First-principles data

La8SiTe4S3 in R-3m by r2SCAN+rVV10 (remark: metallic, and in good metals electrons carry most of the heat) → bulk over shear modulus 1.84, longitudinal sound speed 4.39 km/s, transverse sound speed 2.47 km/s, mean sound speed 2.75 km/s, Debye temperature 263 K, minimum lattice thermal conductivity 0.54 W/(m K)
ordered Zr3In0.75Ga0.25 in P4/mmm by r2SCAN (remark: metallic, and in good metals electrons carry most of the heat) → bulk over shear modulus 1.83, longitudinal sound speed 4.93 km/s, transverse sound speed 2.77 km/s, mean sound speed 3.08 km/s, Debye temperature 328 K, minimum lattice thermal conductivity 0.75 W/(m K)
CsErCdTe3 in Cmcm by r2SCAN+rVV10 → bulk over shear modulus 1.50, longitudinal sound speed 2.66 km/s, transverse sound speed 1.58 km/s, mean sound speed 1.75 km/s, Debye temperature 157 K, minimum lattice thermal conductivity 0.29 W/(m K)
Hf3Ru3GeSi2 in P-62m by r2SCAN (remark: metallic, and in good metals electrons carry most of the heat) → bulk over shear modulus 1.92, longitudinal sound speed 5.61 km/s, transverse sound speed 3.11 km/s, mean sound speed 3.46 km/s, Debye temperature 411 K, minimum lattice thermal conductivity 1.0 W/(m K)
Y10In3Sn3 in P-62m by r2SCAN (remark: metallic, and in good metals electrons carry most of the heat) → bulk over shear modulus 1.38, longitudinal sound speed 4.60 km/s, transverse sound speed 2.80 km/s, mean sound speed 3.09 km/s, Debye temperature 299 K, minimum lattice thermal conductivity 0.60 W/(m K)
ScMo3Fe8 in P3m1 by r2SCAN (remark: metallic, and in good metals electrons carry most of the heat) → bulk over shear modulus 1.85, longitudinal sound speed 6.07 km/s, transverse sound speed 3.40 km/s, mean sound speed 3.79 km/s, Debye temperature 475 K, minimum lattice thermal conductivity 1.3 W/(m K)
FeIr5 in P4/mmm by r2SCAN (remark: metallic, and in good metals electrons carry most of the heat) → bulk over shear modulus 1.64, longitudinal sound speed 5.39 km/s, transverse sound speed 3.13 km/s, mean sound speed 3.47 km/s, Debye temperature 430 K, minimum lattice thermal conductivity 1.1 W/(m K)
Cs4NaHg3F12 in Im-3m by r2SCAN (remark: metallic, and in good metals electrons carry most of the heat) → bulk over shear modulus 2.59, longitudinal sound speed 3.36 km/s, transverse sound speed 1.69 km/s, mean sound speed 1.90 km/s, Debye temperature 213 K, minimum lattice thermal conductivity 0.53 W/(m K)
Sm3Ga5O12 (samarium gallium garnet) in Ia-3d by r2SCAN → bulk over shear modulus 2.01, longitudinal sound speed 6.50 km/s, transverse sound speed 3.56 km/s, mean sound speed 3.97 km/s, Debye temperature 516 K, minimum lattice thermal conductivity 1.4 W/(m K) [experiment: longitudinal speed of sound 6.421 km/s (garnet, 293 K, Hill average of single-crystal elastic constants, ultrasonic pulse), transverse speed of sound 3.522 km/s (garnet, 293 K, Hill average of single-crystal elastic constants, ultrasonic pulse), Debye temperature 510.5 K (garnet, 293 K, from elastic constants, from room-temperature elastic constants)]
CsEuZnSe3 in Cmcm by r2SCAN+rVV10 → bulk over shear modulus 1.66, longitudinal sound speed 2.92 km/s, transverse sound speed 1.69 km/s, mean sound speed 1.87 km/s, Debye temperature 178 K, minimum lattice thermal conductivity 0.36 W/(m K)
Zr3N4 in R-3m by r2SCAN → bulk over shear modulus 2.77, longitudinal sound speed 7.07 km/s, transverse sound speed 3.49 km/s, mean sound speed 3.92 km/s, Debye temperature 505 K, minimum lattice thermal conductivity 1.5 W/(m K)
ErReB4 in Pbam by r2SCAN (remark: metallic, and in good metals electrons carry most of the heat) → bulk over shear modulus 1.19, longitudinal sound speed 6.94 km/s, transverse sound speed 4.37 km/s, mean sound speed 4.81 km/s, Debye temperature 661 K, minimum lattice thermal conductivity 1.9 W/(m K)
CaNiAs in P-6m2 by r2SCAN (remark: metallic, and in good metals electrons carry most of the heat) → bulk over shear modulus 1.94, longitudinal sound speed 5.27 km/s, transverse sound speed 2.91 km/s, mean sound speed 3.25 km/s, Debye temperature 360 K, minimum lattice thermal conductivity 0.86 W/(m K)
Zr2Cr4Si5 in Ibam by r2SCAN (remark: metallic, and in good metals electrons carry most of the heat) → bulk over shear modulus 1.14, longitudinal sound speed 6.89 km/s, transverse sound speed 4.38 km/s, mean sound speed 4.82 km/s, Debye temperature 594 K, minimum lattice thermal conductivity 1.5 W/(m K)
Ba2Ga5Sn3 in C2/c by r2SCAN (remark: metallic, and in good metals electrons carry most of the heat) → bulk over shear modulus 3.12, longitudinal sound speed 3.30 km/s, transverse sound speed 1.56 km/s, mean sound speed 1.76 km/s, Debye temperature 177 K, minimum lattice thermal conductivity 0.41 W/(m K)
La4Pd3Al in Pmm2 by r2SCAN (remark: metallic, and in good metals electrons carry most of the heat) → bulk over shear modulus 3.96, longitudinal sound speed 3.35 km/s, transverse sound speed 1.46 km/s, mean sound speed 1.65 km/s, Debye temperature 164 K, minimum lattice thermal conductivity 0.39 W/(m K)